Mg2Cd3HgS6 (P3m1) by PBEsol → lowest optical phonon at the zone centre (negative if imaginary) 21.30 cm⁻¹
GeSb3 (R-3m, rhombohedral) by optB88-vdW → lowest optical phonon at the zone centre (negative if imaginary) 43.02 cm⁻¹
Sc3YO8 (Cm, monoclinic), +1.6% biaxial strain in the (010) plane by r²SCAN → lowest optical phonon at the zone centre (negative if imaginary) 146.4 cm⁻¹, mean electronic relative permittivity 4.333, long-wavelength refractive index (mean over directions) 2.082
AlGa2InAs4 (I-42m, tetragonal) by SevenNet-0 (machine-learned potential) → lowest optical phonon at the zone centre (negative if imaginary) 76.43 cm⁻¹
Cd2MgS3 (P-3m1, trigonal) by r²SCAN → lowest optical phonon at the zone centre (negative if imaginary) 77.86 cm⁻¹, mean lattice thermal conductivity at 300 K 2.262 W/(m K), lattice thermal conductivity across the c axis at 300 K 2.351 W/(m K), lattice thermal conductivity along the c axis at 300 K 2.086 W/(m K), mean lattice thermal conductivity at 300 K with a single isotope of each element 2.273 W/(m K)
ZnSnAs2 (R3m) by r²SCAN → lowest optical phonon at the zone centre (negative if imaginary) 49.29 cm⁻¹
GaInCa2N2 (P4mm, tetragonal), at 6 GPa by r²SCAN → lowest optical phonon at the zone centre (negative if imaginary) 116.4 cm⁻¹
CuNi4La (F-43m, cubic) by PBEsol → lowest optical phonon at the zone centre (negative if imaginary) 89.43 cm⁻¹
ZnAu2Sr (R-3m, rhombohedral) by vdW-DF-cx → lowest optical phonon at the zone centre (negative if imaginary) 79.73 cm⁻¹
Rh2LaSi2N (I4/mmm, tetragonal), +4.5% biaxial strain in the (100) plane by HISS → lowest optical phonon at the zone centre (negative if imaginary) 93.92 cm⁻¹
Cs2TlCl3 (Immm) by LDA → lowest optical phonon at the zone centre (negative if imaginary) -43.66 cm⁻¹
FePt5 (Cmmm) by HISS → lowest optical phonon at the zone centre (negative if imaginary) 100.5 cm⁻¹
V2NbC2 (R-3m, rhombohedral) by PET-MAD-S 1.6 (machine-learned potential) → lowest optical phonon at the zone centre (negative if imaginary) 137.9 cm⁻¹
Cu3Ni (Pmmm, orthorhombic) by HSE06 → lowest optical phonon at the zone centre (negative if imaginary) 129.0 cm⁻¹
IrHf2Si2 (Immm, orthorhombic) by HSE06 → lowest optical phonon at the zone centre (negative if imaginary) 117.0 cm⁻¹
SnAg2MgSe4 (I-42m, tetragonal), -0.5% biaxial strain in the (100) plane by HSEsol → lowest optical phonon at the zone centre (negative if imaginary) 37.66 cm⁻¹